Calculated properties

freestanding rutile-type SnO2 (P42/mnm) nanosheet with (110) faces and a thickness of 6 cation layers, 1 Ti_Sn in a bare 2×1 cell of 43 Å², dopants in the first subsurface cation layer | LDA on r2SCAN+rVV10 geometries (remark: not checked against measurements) | solution energy (taking up rutile TiO2 and giving off rutile SnO2) 0.370 eV per Ti | vacuum-level offset of the doped film minus that of the undoped film (dopant-side face relative to the opposite face) 0.15 eV
substrate-free Hf0.5Zr0.5O2 film 6 cation layers thick, cut parallel to the (001) plane of the monoclinic P21/c crystal, Hf and Zr in alternate planes, 2×1 cell, bare, doped with 1 Ti for Hf per 53 Å² cell, dopants in the second cation layer at the face with the lower vacuum level before doping | LDA on r2SCAN+rVV10 geometries (remark: not checked against measurements) | dissolution energy of rutile TiO2 with displaced host cations forming monoclinic HfO2 0.218 eV per Ti | change in vacuum level difference upon doping (initially higher-E_vac face minus initially lower-E_vac face) 0.01 eV